At the harmonic transition-state theory on optB88-vdW//rev-vdW-DF2 level, the reaction Mo(PhEt)* → Mo* + PhEt* on Mo(111) (PhEt: ethylbenzene) (remark: the same calculation in rev-vdW-DF2 missed its lab check on barriers; no saddle, as the path falls straight to the products) shows a decadic logarithm of the forward rate coefficient in s⁻¹ at 200 °C of 5.4, a decadic logarithm of the forward rate coefficient in s⁻¹ at 300 °C of 6.5, a decadic logarithm of the forward rate coefficient in s⁻¹ at 400 °C of 7.3 and a log10 of the backward rate constant in site⁻¹ s⁻¹ at 300 °C and unit coverages of 11.2. According to harmonic transition-state theory on rev-vdW-DF2, the reaction CH3C(CH3)OH* → CH3C(CH3)O* + H* on Rh(111) (remark: this method missed its lab check on barriers) has a decadic logarithm of the forward rate coefficient in s⁻¹ at 200 °C of 7.6, a decadic logarithm of the forward rate coefficient in s⁻¹ at 300 °C of 8.5, a decadic logarithm of the forward rate coefficient in s⁻¹ at 400 °C of 9.2 and a log10 of the backward rate constant in site⁻¹ s⁻¹ at 300 °C and unit coverages of 5.0.